Calculated properties

Within GGA-PBEsol, a neutral nickel vacancy (site 4 of 4) in Ni4MoTiSi9 in Cm, no. 8 (45-atom cell, chemical potentials of the pure elements) is found to have an E_form of 2.31 eV.

A neutral cobalt vacancy in Heusler GaMnCo2 (calculated in a cell of 32 atoms) was studied in GGA-PBEsol (remark: doubtful), where its net μ_spin per cell equals 30.71 μ_B.

Within r²SCAN, the A-type yttrium oxide (10-11) surface in P-3m1, no. 164 (16.6 Å thin film) is found to have a valence band maximum below the vacuum level of 1.93 eV.

Within optB88-vdW, the W4TaTi3 (100) surface in Cmm2, no. 35 (7.9 Å thin film) (remark: doubtful: it includes the strain energy of another functional's geometry) is found to have a surface formation energy of 2.91 J/m2.

RuMnCaGe2 in I-4m2, no. 119 was studied in LDA, where its total magnetic moment per atom equals 0.49 μB per atom.

Hg3STe2 in Cm, no. 8 was studied in PET-MAD-S 1.6 (machine-learned potential), where its average volume per atom equals 32.1 A^3/atom.

PdMgF4 in Cmmm, no. 65 was studied in MS0, where its density of states within about 0.2 eV of the Fermi energy equals 0.793 states/eV per atom.

the A15 chromium (001) surface (6.2 Å thin film) was studied in LDA (remark: doubtful: it includes the strain energy of another functional's geometry), where its surface formation energy equals 3.86 J/m2. In experiments on Cr (bcc, Im-3m), the mean surface energy is 2.2 J/m².

Within r²SCAN, copper on the gold site in AuPd2Se3 in P-3m1, no. 164 (sublattice concentration 1/6) is found to have an a of 7.401 Å, a c-axis lattice parameter of 5.023 Å, an average distance from the impurity site to the 6 nearest atoms of 2.742 Å and a per-atom volume change ΔV/V_0 of -0.773 %.

Pd9Ti2Y in P4/mmm, no. 123 was studied in r²SCAN, where its a equals 3.961 Å and its c-axis lattice parameter equals 11.87 Å.

NiAl in I41/amd was studied in GGA-PBEsol, where its density of states within about 0.4 eV of the Fermi energy equals 0.277 states/eV per atom.

trititanium aluminide in I4/mmm, no. 139 was studied in r²SCAN, where its a equals 3.959 Å, its c-axis lattice parameter equals 8.492 Å, its D_calc equals 4.257 g/cc, its mean nearest-neighbour (NN) spacing equals 2.799 Å and its smallest interatomic separation equals 2.799 Å. As measured, Ti3Al (P63/mmc) has a density of 4.2 g/cm³.

Within HSE06, Ge substituting for Si in Ba3SiI2 in Fddd (1 in 4) is found to have a calculated width of the largest electronic gap close to E_F of 0.655 eV and a calculated energy of the lowest unoccupied state relative to the highest occupied state of 0.655 eV.

Within r2SCAN+SOC, the Zn3S2Se (110) surface in Cmc21, no. 36 (3.8 Å thin film) is found to have a valence band maximum below the vacuum level of 6.38 eV.

Within MS-PBEl, a neutral interstitial hydrogen atom in PtIr5Hf2 in Pbam, no. 55 (32-atom cell, chemical potentials of the pure elements) (remark: doubtful: it includes the strain energy of another functional's geometry) is found to have an E_form of 0.28 eV.

The (010) surface of Ca4AgCuN2 in Amm2 (5.3 Å film) was studied in HSE06 (remark: doubtful: it includes the strain energy of another functional's geometry), where its surface formation energy equals 1.17 J/m2.